PBE+D3(BJ) predicts that CuSnO2 (Imma) has a mass density of 5.346 g/cc, a mean distance to the closest neighbouring atom of 2.029 Å, an a of 5.380 Å, a unit-cell parameter b of 5.473 Å, a length of lattice vector c of 9.040 Å and a mean distance between the copper site and the 4 closest atoms of 1.956 Å. PBE predicts that AlB5P6 (Cm) has a mass density of 2.815 g/cc, a mean distance to the closest neighbouring atom of 1.999 Å, an a of 17.41 Å, a unit-cell parameter b of 3.287 Å, a length of lattice vector c of 5.500 Å and a ∠(a, c) of the conventional cell of 90.13 deg. PBE+D3(BJ) gives Al2BInN4 (No. 8) a mass density of 4.736 g/cc, a mean distance to the closest neighbouring atom of 1.779 Å, an a of 11.14 Å, a unit-cell parameter b of 2.877 Å, a length of lattice vector c of 5.158 Å and a ∠(a, c) of the conventional cell of 91.10 deg. Measurements on unstrained Fe (α, bcc, Im-3m) find a density of 7.87 g/cm³ (298 K). PBEsol predicts that α-Fe (-2.4% uniaxial strain parallel to [001]) has a mass density of 8.647 g/cc, a mean distance to the closest neighbouring atom of 2.407 Å, a shortest bond length from Fe to its first coordination sphere of 2.407 Å, a longest Fe–X distance (X = first-shell neighbor) of 2.407 Å and a mean strain normal to the load axis of 0.830 %.